{"formula": "amorphous InGaZnO₄ cooled from the melt at 270 K/ps", "case": "Ga atom (bonded to 4 O; 2.84 Å from the defect) at interstitial H (charge +1; as a hydroxyl; nearest metals In at 2.4 Å, In at 2.6 Å, Zn at 2.8 Å, Zn at 2.8 Å and Ga at 2.8 Å)", "xc": "HSE06 on r2SCAN geometries", "remark": "such values missed their lab check; a learned potential made the glass", "⁷¹Ga quadrupole coupling C_Q (eQV_zz/h) [MHz]": 15.9}